Crystal	System	Theory	Remark	Result
a-Al2O3 slab with 7.2 surface OH per nm²	reaction Mo(cht)(CO)3 → Mo(cht)(CO)2* + CO (Mo(cht)(CO)3 = tricarbonyl(cycloheptatriene)molybdenum) at a full inhibitor layer of acetic acid (bound by AcOH + OH* → C2H3O2* + H2O; 5.4 per nm²), supercell area 1.11 nm², p_gas = 10 Pa	transition-state theory on optB88-vdW//r²SCAN+rVV10	not checked against measurements; a surface atom is drawn up, over an unknown barrier; from a constrained structure, not a true saddle; one patch of a glass that a learned potential made; the reference layer relaxed to a lower form; the slab has a lower form; with estimated vibrations	log10 of the rate constant of the reaction from the adsorbed state in s⁻¹ (250 °C) -23.7
a-SiO2 slab with 4.1 surface OH per nm²	reaction [C2H3O2]* + Ru(chd)(CO)3 → [C2H3O2]Ru(chd)(CO)2* + CO (Ru(chd)(CO)3 = tricarbonyl(1,3-cyclohexadiene)ruthenium) at a full inhibitor layer of acetic acid (bound by AcOH + OH* → C2H3O2* + H2O; 3.4 per nm²), supercell area 1.45 nm², p_gas = 10 Pa	transition-state theory on rev-vdW-DF2//r²SCAN+rVV10	not checked against measurements; from a constrained structure, not a true saddle; one patch of a glass that a learned potential made; the slab has a lower form; with estimated vibrations	log10 of the rate constant of the reaction from the adsorbed state in s⁻¹ (250 °C) -2.8
bare copper(111)	reaction [C5HF6O2]* + HfCp(NMe2)3 → NMe2* + [C5HF6O2]Hf(C5H5)(NMe2)2* (HfCp(NMe2)3 = (cyclopentadienyl)tris(dimethylamido)hafnium) at a full inhibitor layer of hexafluoroacetylacetone (enol) (bound by Hhfac → C5HO2F6* + ½ H2; 2.7 per nm²), less one molecule per cell,, supercell area 1.48 nm², p_gas = 10 Pa	transition-state theory on optB88-vdW//r²SCAN+rVV10	not checked against measurements; with estimated vibrations	log10 of the rate constant of the reaction from the adsorbed state in s⁻¹ (250 °C) -3.1
a-HfO2 slab with 6.7 surface OH per nm²	reaction O-[C4H12NSi]* + Ru(EtCp)2 → O-Ru(EtCp)* + [C4H12NSi]EtCp (Ru(EtCp)2 = bis(ethylcyclopentadienyl)ruthenium) at a full inhibitor layer of bis(dimethylamino)dimethylsilane (bound by SiMe2(NMe2)2 + H* → SiC4H12N* + C2H7N; 1.7 per nm²), supercell area 1.19 nm², p_gas = 10 Pa	transition-state theory on optB88-vdW//r²SCAN+rVV10	not checked against measurements; from a constrained structure, not a true saddle; one patch of a glass that a learned potential made; with estimated vibrations	log10 of the rate constant of the reaction from the adsorbed state in s⁻¹ (250 °C) -36.6
bare tungsten(110)	reaction MoO2Cl2 → MoO2Cl2* (between the inhibitors) at a full inhibitor layer of butylphosphonic acid (bound by BuPO3H2 → PC4H10O3* + ½ H2; 5.4 per nm²), less one molecule per cell,, supercell area 1.48 nm², p_gas = 10 Pa	transition-state theory on optB88-vdW//r²SCAN+rVV10	not checked against measurements; from a constrained structure, not a true saddle; the adsorbed precursor is ionized, so this holds only at about one per cell; the inhibitors move aside, over an unknown barrier; the reference layer relaxed to a lower form; the top may be a constrained point on the way into the layer; with estimated vibrations	log10 of the rate constant of the reaction from the adsorbed state in s⁻¹ (400 °C) 6.5
β-Si3N4(0001) with mixed OH/NH termination (6.0 and 6.0 groups per nm², respectively)	reaction N-H* + MoOF4 → N-MoOF3* + HF, supercell area 1.50 nm², p_gas = 10 Pa	transition-state theory on optB88-vdW//r²SCAN+rVV10	r2SCAN+rVV10 missed its lab check on sticking probabilities; a lower path may exist; includes a surface proton's move; the slab has a lower form; with estimated vibrations	log10 of the rate constant of the reaction from the adsorbed state in s⁻¹ (250 °C) -9.9
bare ruthenium(0001)	reaction MoO2Cl2 → MoOCl2* + O* at a full inhibitor layer of pyridine (bound by pyridine → pyridine*; 2.5 per nm²), supercell area 1.57 nm², p_gas = 10 Pa	transition-state theory on rev-vdW-DF2//r²SCAN+rVV10	not checked against measurements; with estimated vibrations	log10 of the rate constant of the reaction from the adsorbed state in s⁻¹ (400 °C) -0.7
bare TiN(100)	reaction [C4H12NSi]* + Hf(NMe2)4 → NMe2* + [C4H12NSi]Hf(NMe2)3* (Hf(NMe2)4 = tetrakis(dimethylamido)hafnium) at a full inhibitor layer of bis(dimethylamino)dimethylsilane (bound by SiMe2(NMe2)2 → SiC4H12N* + C2H6N*; 1.1 per nm²), less one molecule per cell,, 1.78 nm² cell, gas at 10 Pa	transition-state theory on rev-vdW-DF2//r²SCAN+rVV10	not checked against measurements; from a constrained structure, not a true saddle; its electronic state is in doubt; with estimated vibrations	log10 of the rate constant of the reaction from the adsorbed state in s⁻¹ (250 °C) -34.0